Calculations on Ga₂InP₂As (space group P3m1) with GGA-PBEsol yield a lowest zone-center optical phonon frequency (negative if imaginary) of 44.75 cm^-1.
Calculations on hexagonal close-packed zinc with LDA yield a lowest zone-center optical phonon frequency (negative if imaginary) of 79.56 cm^-1.
Calculations on Re₇W (space group Pmmm) with PET-OMat-S (machine-learned potential) yield a lowest zone-center optical phonon frequency (negative if imaginary) of 44.38 cm^-1.
Calculations on CdY₂S₄ thiospinel (at 1 GPa) with GGA-PBEsol yield a lowest zone-center optical phonon frequency (negative if imaginary) of 50.23 cm^-1 and an extraordinary minus ordinary refractive index of 0.000.
With PBE+D3(BJ), we obtain for InGaSe2 (space group R3m) a lowest zone-center optical phonon frequency (negative if imaginary) of 46.32 cm^-1.
Calculations on MgSnO₂ (space group P4mm) with PBE+D3(BJ) yield a lowest zone-center optical phonon frequency (negative if imaginary) of 195.4 cm^-1.
With MACE-MPA-0 (machine-learned potential), we obtain for Ge₁₁Sn (space group P3m1) a lowest zone-center optical phonon frequency (negative if imaginary) of 36.79 cm^-1.
With PET-OMAD-S (machine-learned potential), we obtain for a sheet of thallium bromide (+1.6% biaxial strain in its plane) a lowest zone-center optical phonon frequency (negative if imaginary) of 19.24 cm^-1.